{"formula": "rocksalt barium monoxide", "case": "Hf_Ba defect, 1 in every 16 substituted", "xc": "DFT (PBEsol)", "remark": "doubtful", "total spin magnetic moment of the cell [μ_B]": 0.444, "largest atomic spin magnetic moment [μ_B]": 0.013}
{"formula": "rhombohedral cesium lead trifluoride", "case": "neutral V_F defect, 30 atoms per supercell", "xc": "DFT (r2SCAN)", "total spin magnetic moment of the cell [μ_B]": 1, "largest atomic spin magnetic moment [μ_B]": 0.241}
{"formula": "monoclinic MgZn3W4O16", "sg": "#3", "case": "neutral V_O defect (site 1 of 8), 24 atoms per supercell", "xc": "DFT-LDA", "remark": "doubtful: the moment doesn't fit the electron count, so bands are partly filled on this k-mesh", "total spin magnetic moment of the cell [μ_B]": 1.795, "largest atomic spin magnetic moment [μ_B]": 1.021}
{"formula": "monoclinic ordered Ga0.5Al0.5Cl2", "sg": "#14", "case": "Se_Cl defect (site 2 of 4), 1 in every 16 substituted", "xc": "r2SCAN+rVV10", "total spin magnetic moment of the cell [μ_B]": 1, "largest atomic spin magnetic moment [μ_B]": 0.285}